Computed values

PET-OMat-S+D3(BJ) (machine-learned potential) gives ordered Sn0.125Si0.875C (R3m, rhombohedral) a Hill shear modulus of 165.5 GPa, an E_Hill of 389.7 GPa, a stiffness matrix element C11 of 435.2 GPa, a stiffness matrix element C12 of 99.40 GPa, a stiffness matrix element C13 of 57.19 GPa and a stiffness matrix element C33 of 514.6 GPa.
r2SCAN+D3(BJ) gives SnTi3S8 (C2/m) a D_calc of 3.552 g/cc, a ⟨d_NN⟩ of 2.442 angstrom, a cell parameter a of 23.78 angstrom, a unit-cell parameter b of 3.474 angstrom, a lattice parameter c of 6.059 angstrom and a β (conventional cell) of 104.3 deg.